[DFT (r2SCAN)] MoWV (I4mm, tetragonal): superconducting temperature at other mu star (0.10) = 0.00 K, superconducting temperature at other mu star (0.16) = 0.00 K
[DFT (r2SCAN)] Ga2Ca (P63/mmc, hexagonal): superconducting temperature at other mu star (0.10) = 0.00 K, superconducting temperature at other mu star (0.16) = 0.00 K
[PBEsol + SOC] L12 Ir3Zr (Pm-3m, cubic): superconducting temperature at other mu star (0.10) = 0.48 K, superconducting temperature at other mu star (0.16) = 0.00 K
[DFT (r2SCAN)] SnPd2SrSi (P4/nmm, tetragonal): superconducting temperature at other mu star (0.10) = 3.0 K, superconducting temperature at other mu star (0.16) = 1.5 K
[DFT (r2SCAN)] Nb2CTeS (P3m1, trigonal): superconducting temperature at other mu star (0.10) = 2.1 K, superconducting temperature at other mu star (0.16) = 0.56 K
[PBEsol + SOC] Sn2LaLi (Cmcm, orthorhombic): superconducting temperature at other mu star (0.10) = 0.25 K, superconducting temperature at other mu star (0.16) = 0.00 K
[PBEsol + SOC] α-Ce (Fm-3m): superconducting temperature at other mu star (0.10) = 0.00 K, superconducting temperature at other mu star (0.16) = 0.00 K
[DFT (r2SCAN)] ε-SnAg3 (Pmmn, orthorhombic): superconducting temperature at other mu star (0.10) = 0.15 K, superconducting temperature at other mu star (0.16) = 0.00 K